Simulation summary

Compound	Space group	System	experiment	Theory	Remark	Result
tetragonal ordered Hf0.5Zr0.5C	P4/mmm	(110)-oriented surface, 9.3 Å thin film	-	PET-OMat-S (machine-learned potential)	-	surface energy 1.66 J/m^2
titanium nitride	-	(110)-oriented surface, 4.5 Å thin film	-	PBE	-	DOS within ~0.2 eV of EF 0.536 states/eV per atom
α-cristobalite silica	-	(100)-oriented surface, 7.5 Å thin film	SiO2 (phase not stated): electron affinity 0.9 eV	PBE+D3(BJ)	-	conduction band minimum below the vacuum level 2.31 eV
tetragonal ZnIn2	I4/mcm	(101)-oriented surface, 4.3 Å thin film	-	PBE	-	DOS within ~0.2 eV of EF 0.609 states/eV per atom
GeCSi10	Cm	-	-	PET-OMAD-S (machine-learned potential)	doubtful: the cell and its end members may not have kept one structure	mixing enthalpy with respect to C2/m GeSi5 and C2/m CSi5 -71.38 meV atom⁻¹
orthorhombic Pd3Cu3In2	Pmm2	Au_Cu (site 3 of 3), with 8.33% gold	-	BLYP	-	DOS within ~0.4 eV of EF 0.328 states/eV per atom
monoclinic ordered In0.25Ga0.75P	Cm	-	-	GW (G0W0 from PBE)	-	calculated band-gap energy 1.67 eV
SnSi2O6	C222	-	-	r²SCAN	-	me* 0.62 m_0
monoclinic KSb	P2_1/c	(010)-oriented surface, 10.6 Å thin film	-	PET-OMat-S (machine-learned potential)	-	surface energy 0.24 J/m^2
monoclinic ordered W0.4Mo0.6	C2/m	(100)-oriented surface, 6.5 Å thin film	-	r²SCAN	doubtful: it includes the strain energy of another functional's geometry	surface energy 3.35 J/m^2
AgAl3	-	slab model of the (11-20) surface, ~10 Å thick, outermost Ag replaced by Mg	-	r²SCAN	-	work function φ 3.77 eV
cubic YSn3	-	-	-	PBEsol	-	average Fermi velocity 7.185 10⁵ m/s
trigonal Ga2AlN3	P3m1	Ti_Ga (site 3 of 4), sublattice concentration 1/16	-	LDA	-	lattice constant a 3.138 Å; cell length c 15.26 Å; mean dopant–neighbour distance over the 4 closest atoms 1.957 Å; lattice volume change on a per-atom basis 0.593 %
monoclinic Li3In2CoO6	C2/m	-	-	PBEsol	-	B0 113 GPa
tetragonal Cs2SrV4O12	P4/mmm	Vac_Cs⁰, 38-atom cell, μi = μi(pure element)	-	PBEsol	doubtful: it includes the strain energy of another functional's geometry	defect formation energy 5.31 eV
germanium	-	(111)-oriented surface, hydrogen-terminated film, 19.5 Å thick	-	LDA	-	surface formation energy with respect to the bulk and H2 molecules 0.281 J/m^2